Simulation summary

Compound & Space group & System & Method & Distance from the Co atom to its nearest neighbour, O (charge -1) [Å] & Displacement of the Co atom from the lattice site (charge -1) [Å] & Distance from the Co atom to its nearest neighbour, O (charge -2) [Å] & Displacement of the Co atom from the lattice site (charge -2) [Å] & Distance from the Co atom to its nearest neighbour, O (charge -3) [Å] & Displacement of the Co atom from the lattice site (charge -3) [Å] \\
\hline
B-Ta2O5 & C2/c & Co on Ta's site & DD-RSH-CAM & 1.88 & 0.14 & 1.81 & 0.08 & 1.99 & 0.09 \\